Crystal  Symmetry  Theory  Result
PtCaH6  R-3m  r²SCAN shifted to the HSE06 gap  real part of the refractive index at 589 nm with the electric field perpendicular to c 2.27; refractive index n in the crystallographic c direction at λ = 589 nm 2.31
monoclinic Pt$_{2}$BaSi$_{2}$  C2/c  r²SCAN  atomic volume 21.6 A^3/atom
orthorhombic Pd$_{3}$Ca$_{4}$Ge  Pmm2  r²SCAN  imaginary part of the dielectric constant due to interband transitions at 3 eV 7.5; imaginary part of the dielectric constant due to interband transitions at 5 eV 4.4
hexagonal niobium phosphide  P-6m2  r²SCAN  orbital-resolved DOS at E$_{F}$ for Nb 4d (eV⁻¹ per Nb atom) 0.34; orbital-resolved DOS at E$_{F}$ for P 3p (eV⁻¹ per P atom) 0.027